r2SCAN-D4//ωB97X-D3(BJ) predicts that the gas-phase dissociative electron attachment e⁻ + ZrCl(OMe) → ZrCl + OCH3⁻ (remark: not checked against measurements; a ground state's spin is unsure) has a reaction threshold energy from thermochemistry at 0 K of 3.60 eV.

ωB97M-V/SMD//B3LYP-D4 with no outer waters predicts that the binding of C$_3$H$_2$O$_4$²⁻ to [Ni(C$_3$H$_2$O$_4$)(H$_2$O)$_4$] in water to give [Ni(C$_3$H$_2$O$_4$)$_2$(H$_2$O)$_2$]²⁻ and 2 H$_2$O (ligand, in any protonation state: malonate) (remark: this method missed its lab check; the method's mean absolute error on like measurements is 8.1 log units) has a log K for binding at 25 °C of 9.8 and a Δ$_r$G⦵(25 °C) of -56.1 kJ/mol.

scalar-relativistic PBE0 predicts that a free pair of neutral rubidium and gold atoms (lowest electronic state found, relative to the separate atoms) (remark: not checked against measurements) has a pair interaction energy at an interatomic distance of 1.4 Å of 42.09 eV, a pair interaction energy at an interatomic distance of 1.5 Å of 27.37 eV, a pair interaction energy at an interatomic distance of 1.6 Å of 17.68 eV, a pair interaction energy at an interatomic distance of 1.8 Å of 6.968 eV, a pair interaction energy at an interatomic distance of 2 Å of 2.063 eV and a pair interaction energy at an interatomic distance of 2.2 Å of -0.323 eV.

HSE06 on r2SCAN geometries gives an O atom (bonded to 2 Ga and 2 Zn; 2.83 Å from the defect) at an O vacancy holding one H (charge +1; as H on metal; the missing O was bonded to 3 Ga; nearest metals Ga at 2.0 Å, Ga at 2.4 Å, Ga at 2.5 Å, Ga at 3.1 Å and Zn at 3.5 Å) in gallium zinc oxide (amorphous, 5 Ga per 1 Zn) (remark: such values missed their lab check; a learned potential made the glass) a ¹⁷O quadrupolar coupling constant C_Q of -3.60 MHz.

r2SCAN ΔSCF on r2SCAN+rVV10 geometries predicts that a C atom (in CH2O2; bonded to H and 2 O, and to C of the surface) of reacted HCOOH (turned into C2H5O2 (with CH3 from the slab, on Si)) on amorphous SiO2 with 2.1 OSiMe3 and 2.1 OH per nm² (coverage 0.69 per nm²) (remark: its lab check passed, but had no case like this; one small patch, and a learned potential made the glass; the surface is metastable, as it has a lower form; other products may be lower) has an E$_B$(C 1s) (adsorbate-free surface E$_{vac}$ = 0, calibrated to one experimental line) of 292.65 eV.

DFT (r2SCAN) predicts that interstitial Rh in Rh$_2$Si (space group Pnma, orthorhombic) (remark: not checked against measurements) has a ΔV$_m$ (b axis) of -0.4 Å3, a Vineyard attempt frequency along b of 4.4 THz and an absolute value of the imaginary vibrational frequency of the transition state for the hop along b of 1.4 THz.

rev-vdW-DF2 predicts that adsorbed I2 on Si-terminated NbSi$_2$(10-12) (remark: this method missed its lab check; some starts fell apart, so it may be short-lived) has an adsorption energy (negative values indicate binding) of -0.74 eV and a formation energy relative to HI(g) and H$_2$(g) of -0.72 eV.

r2SCAN+rVV10 gives the reaction [C6H4N3]* + Mo(CO)6 → [C6H4N3]Mo(CO)5* + CO at a full inhibitor layer of benzotriazole (bound by benzotriazole + NH2* → C6H4N3* + NH3; 3.4 per nm²), less one molecule per cell, on a-Si$_3$N$_4$ with 4.3 NH$_2$/nm² and 4.3 NH/nm² (1.16 nm² cell) (remark: an unconfirmed saddle; one patch of a glass that a learned potential made; the slab has a lower form) a reacting Mo-N distance at the transition state of 3.46 Å and a reacting Mo-C distance at the transition state of 3.42 Å.